polar o-ZrO2 co-doped with cation-site Nb (12.5%) and anion-site N (6.25%) (zero external stress, one Zr28Nb4O60N4 SQS supercell, one domain, index 1 for the long axis and 3 for the polar axis, pointing along P relative to fluorite) was studied in DFT-PBEsol (remark: not checked against measurements), where its piezoelectric tensor component e33 equals -1.40 C/m2, its piezoelectric tensor component e31 equals -1.89 C/m2, its piezoelectric tensor component e32 equals -1.93 C/m2, its piezoelectric tensor component e15 equals -0.38 C/m2 and its piezoelectric tensor component e24 equals 0.86 C/m2. Within PBEsol+SOC + Landauer transport, the bcc W(110)/fcc Cu(111) interface with 7 F atoms/nm² (bottom-up sequence, lattice matching 14:18 (surface cells), largest strain 1.3%, in-plane rotation of close-packed rows 6° per successive crystal) (remark: the same calculation in r2SCAN missed its lab check on sharp joins of pure metals; an idealized interface; a lower structure may exist) is found to have a specific resistance of 2.24 fΩ m², an average reflection probability R for electrons incident from the lower W side of 60.3 %, an average probability that an electron coming from the upper Cu is reflected of 73.3 % and a specific Landauer conductance (per unit area) of 0.2976 ×10¹⁵ S/m².